DFT results

We ran hybrid DFT (HSE06) on ZnAl2GeN4 (Pmn21) and found that its net magnetic moment μ is 0.00 μB per atom.

We ran DFT (r2SCAN) on Al6O12Pt5 (P-62m) and found that its net magnetic moment μ is 0.00 μB per atom.

When In4Se5S (C2/m) is calculated with r2SCAN+rVV10, the E_f is -0.63 eV atom⁻¹.

When the (001) surface plane of As4Ba5Br2F4Ir4 (I4/mmm) is calculated with r2SCAN+rVV10, the surface energy γ is 0.20 J/m^2.